First-principles data

At the r²SCAN level, PbMg3SSe3 [Pmm2] shows a density ρ of 4.069 g/cc, a mean nearest-neighbor separation of 2.582 Å, a cell parameter a of 4.234 Å, a lattice constant b of 9.015 Å, a c of 5.871 Å and an avg. NN distance at the Mg site (4 neighbors) of 2.554 Å.

According to r²SCAN, MgCd4SeTe4 [Imm2] has a density ρ of 5.255 g/cc, a mean nearest-neighbor separation of 2.778 Å, a cell parameter a of 4.574 Å, a lattice constant b of 4.575 Å, a c of 32.12 Å and an avg. NN distance at the Cd site (4 neighbors) of 2.796 Å.

According to r²SCAN, zirconium niobium nitride (Zr5NbN6) [P-6m2] has a density ρ of 7.426 g/cc, a mean nearest-neighbor separation of 2.267 Å, a cell parameter a of 3.146 Å, a c of 16.51 Å and an avg. NN distance at the Nb site (6 neighbors) of 2.242 Å.

According to r²SCAN, CGe7 [P3m1] has a density ρ of 5.368 g/cc, a mean nearest-neighbor separation of 2.277 Å, a cell parameter a of 3.837 Å, a c of 12.62 Å and an avg. NN distance at the C site (4 neighbors) of 2.213 Å.

At the r²SCAN level, SiN2 [Pa-3] (+1.5% uniaxial strain along [110]) shows a density ρ of 4.207 g/cc, a mean nearest-neighbor separation of 1.613 Å, a minimum distance from Si to its nearest neighbors of 1.888 Å, a maximum distance from Si to its first-shell neighbors of 1.912 Å and an avg. transverse strain εT of -0.148 %.

According to HSE06, CdMgS2 [P4/mmm] has a density ρ of 4.368 g/cc, a mean nearest-neighbor separation of 2.672 Å, a cell parameter a of 3.778 Å, a c of 5.348 Å and an avg. NN distance at the Cd site (6 neighbors) of 2.672 Å.

At the r²SCAN+D3(BJ) level, indium gallium bismuth sulfide (In3GaBi4S4) [P1] shows a density ρ of 6.492 g/cc, a mean nearest-neighbor separation of 2.584 Å, a cell parameter a of 6.480 Å, a lattice constant b of 7.966 Å, a c of 8.064 Å and a mean nearest-neighbour (NN) distance of indium for a coordination number of 4 of 2.645 Å.

At the PBEsol level, Au3Sn [Pmmn] shows a density ρ of 15.89 g/cc, a mean nearest-neighbor separation of 2.902 Å, a cell parameter a of 5.001 Å, a lattice constant b of 5.867 Å, a c of 5.054 Å and an avg. NN distance at the Au site (12 neighbors) of 2.971 Å.

At the r²SCAN+D3(BJ) level, HfZrSSe2Te [P1] shows a density ρ of 6.120 g/cc, a mean nearest-neighbor separation of 2.640 Å, a cell parameter a of 7.453 Å, a lattice constant b of 7.454 Å, a c of 7.569 Å and a mean nearest-neighbour (NN) distance of zirconium for a coordination number of 6 of 2.711 Å.

At the HSE06 level, MgCd3TeS3 [Cm] shows a density ρ of 4.501 g/cc, a mean nearest-neighbor separation of 2.535 Å, a cell parameter a of 8.516 Å, a lattice constant b of 8.493 Å, a c of 7.314 Å and a β (conventional cell) of 125.3 deg.

At the r²SCAN level, Pb2GeSiTe8 [C2/m] shows a density ρ of 6.098 g/cc, a mean nearest-neighbor separation of 2.960 Å, a cell parameter a of 17.53 Å, a lattice constant b of 8.163 Å, a c of 5.852 Å and a β (conventional cell) of 92.40 deg.

According to r²SCAN, CsK3H4O4 [P1] has a density ρ of 2.910 g/cc, a mean nearest-neighbor separation of 1.537 Å, a cell parameter a of 5.777 Å, a lattice constant b of 5.815 Å, a c of 5.912 Å and a mean nearest-neighbour (NN) distance of potassium for a coordination number of 9 of 2.836 Å.